Calculated properties

Compound; System; Method; Remark; Result
Sb_4 on hydroxylated monoclinic HfO₂(-111) (2.3 terminal, 2.3 bridging OH per nm²); most stable configuration found, no reaction with the surface; HSE06+D3(BJ)//r2SCAN+rVV10; the same calculation in r2SCAN+rVV10 missed its lab check; "binding energy per atom relative to isolated adatoms (positive = bound) 1.53 eV; per-atom atomization energy of the supported cluster, to free atoms and the bare surface 2.59 eV; E_frag (2 + 2 atoms, fragments adsorbed) 1.83 eV"
H₂O₂* → OOH* + H* on Mo(110) precovered with 12.5 CO/nm²; 1.12 nm² surface supercell; r2SCAN+rVV10//rev-vdW-DF2; "the same calculation in rev-vdW-DF2 missed its lab check on clean surfaces' barriers; the barrier may be far too high, as the path may not begin at the reactant's lowest pose; only an estimate, as no saddle converged; a reactant or product has no intact minimum; the clean surface's value is doubtful"; TS energy shift, covered minus clean surface, gas-referenced 0.50 eV
gas-phase formation of BCl(OH)₂ and HCl from BCl₂OH and H₂O by protonolysis; -; ωB97M-V//ωB97X-D3(BJ); this method missed its lab check on activation energies; Δ‡H at 298 K (singlet PES, referenced to separated reactants) 41.4 kJ/mol
CH₃NC(CH₃)NCH₂ adsorbed on the Al/Ru-terminated RuAl(110) surface; -; rev-vdW-DF2; -; "vibrational zero-point energy change accompanying adsorption 0.01 eV; sum of net atomic Bader charges over the adsorbate -0.86 e; adsorption-induced work function change at a coverage of one adsorbate per 1.01 nm² -1.22 eV; harmonic ν_max of the adsorbate 3067 1/cm"